Relaxed structures from a DFT study of an ordered monolayer of the carboxylic acid C12H24O2 (R-COOH → RCOO* + H*, R = undecyl, H* on a surface anion) on bare α-Al2O3(0001)

They can include metastable forms, forms that only their symmetry keeps from distorting, and reference structures, such as a clean host or a free molecule. Many lattices were held, and may come from another functional. Learned potentials proposed many of the starting structures, and made any amorphous part.

A slab (16 Al, 12 C, 24 H and 26 O atoms), relaxed in rev-vdW-DF2 with the first 10 atoms held:
78
Lattice="2.6948 7.7793 0 -4.4914 1.5559 0 0 0 42" pbc="T T F"
Al -4.49 1.556 1
Al -0.897 4.668 1
O -1.574 0.59 1.137
O -3.192 2.625 1.137
O -0.621 3.009 1.137
O -2.472 5.258 1.137
O 0.401 5.737 1.137
O -1.519 7.677 1.137
Al -3.592 4.149 2.002
Al 0.001 7.261 2.002
Al -1.794 2.07 2.301
Al 1.797 5.19 2.301
O -0.213 1.608 3.304
O -2.197 3.655 3.289
O 0.608 4.041 3.276
O -1.115 6.3 3.287
O 1.403 6.793 3.309
O -0.271 8.722 3.332
Al -0.903 4.676 4.155
Al 2.692 7.773 4.227
Al 0.9 2.6 4.614
Al 0.008 7.256 4.654
O -2.266 5.118 5.444
O 0.265 5.603 5.449
O -0.627 3.172 5.468
O -1.507 7.915 5.52
O -1.365 0.502 5.584
O -3.441 2.547 5.568
Al -1.884 2.097 6.352
Al -2.657 6.73 6.457
Al -0.817 4.603 6.716
Al -4.442 1.542 6.94
O -1.27 6.138 7.504
O -1.891 3.446 7.64
O 0.687 4.222 7.6
O -2.844 1.049 7.704
O 1.594 6.679 7.774
O -0.016 1.562 8.223
Al -0.043 7.129 8.205
Al -3.152 4.386 8.371
H -0.898 1.885 8.524
O -2.384 5.137 9.905
O -0.678 6.664 9.918
C -1.825 6.227 10.299
H 2.06 7.395 10.39
H 0.883 5.323 11.254
C -2.524 7.029 11.368
C 2.341 6.957 11.365
H -1.053 8.614 11.428
H -1.089 1.899 11.541
H -2.25 6.565 12.338
H 0.439 1.573 12.371
C -0.66 1.451 12.459
H 0.598 7.606 12.481
C 1.696 7.739 12.504
H -1.18 4.186 12.787
H 2.032 7.318 13.473
H 0.339 3.775 13.597
C -1.154 2.216 13.686
C -0.763 3.693 13.688
H -2.256 2.126 13.76
H -1.101 6.423 14.085
H -0.749 1.736 14.599
C -1.219 4.439 14.943
H 0.357 5.92 14.938
H -2.325 4.405 15.009
C -0.749 5.893 14.991
H -1.165 8.614 15.31
H -0.845 3.905 15.839
H 0.326 8.172 16.14
C -1.215 6.66 16.228
C -0.776 8.124 16.223
H -2.32 6.608 16.298
H -0.829 6.161 17.138
H -3.606 2.174 17.415
H 2.158 7.334 17.546
C -1.234 8.901 17.456
H -0.823 8.46 18.379

A slab (16 Al and 24 O atoms), relaxed in rev-vdW-DF2 with the first 10 atoms held:
40
Lattice="2.6948 7.7793 0 -4.4914 1.5559 0 0 0 42" pbc="T T F"
Al -4.49 1.556 1
Al -0.897 4.668 1
O -1.574 0.59 1.137
O -3.192 2.625 1.137
O -0.621 3.009 1.137
O -2.472 5.258 1.137
O 0.401 5.737 1.137
O -1.519 7.677 1.137
Al -3.592 4.149 2.002
Al 0.001 7.261 2.002
Al -1.795 2.075 2.303
Al -2.694 6.742 2.303
O -0.216 1.619 3.301
O -2.19 3.67 3.3
O 0.614 4.046 3.301
O -1.114 6.286 3.301
O 1.403 6.782 3.301
O -0.284 8.713 3.301
Al -4.489 1.556 4.202
Al -0.897 4.667 4.202
Al -3.591 4.149 4.617
Al 0.003 7.26 4.616
O -3.373 2.529 5.517
O -0.612 3.214 5.517
O -2.296 5.147 5.518
O 0.22 5.641 5.518
O -1.509 7.882 5.517
O 1.297 8.259 5.518
Al -1.794 2.075 6.521
Al -2.692 6.742 6.521
Al -4.488 1.556 6.804
Al -0.895 4.668 6.804
O -2.968 1.147 7.688
O -0.402 1.521 7.689
O -2.009 3.556 7.689
O 0.625 4.259 7.688
O -1.301 6.189 7.69
O 1.584 6.668 7.689
Al -3.589 4.15 7.854
Al 0.003 7.261 7.853
